DFT results

Within HISS, near-interface N_O plus H in an a-Al<sub>2</sub>O<sub>3</sub>/a-InGaZnO<sub>4</sub> stack (2.5 Å from interface 1 on the amorphous InGaZnO<sub>4</sub> side) (remark: one site in one model; a metastable level in HSE06; the glass itself may hold the carrier; the passivant doesn't stay bonded at the defect; includes a wider rearrangement of the stack; its depth differs with its charge; the same calculation in HSE06 missed its lab check) is found to have a thermodynamic charge-state transition energy (+4/+3) measured from the valence band top of amorphous InGaZnO<sub>4</sub> of 2.83 eV.
nitrogen on oxygen's site with extra fluorine near the interface of amorphous SiO<sub>2</sub> on amorphous InGaZnO<sub>4</sub>, model 2 (1.5 Å from interface 1 on the amorphous InGaZnO<sub>4</sub> side) was studied in TASK (remark: one site in one model; a metastable level in HSE06; the glass itself may hold the carrier; includes a wider rearrangement of the stack; the same calculation in HSE06 missed its lab check), where its thermodynamic charge-state transition energy (+2/+1) measured from the valence band top of amorphous InGaZnO<sub>4</sub> equals 1.90 eV and its thermodynamic charge-state transition energy (+1/0) measured from the valence band top of amorphous InGaZnO<sub>4</sub> equals 0.16 eV.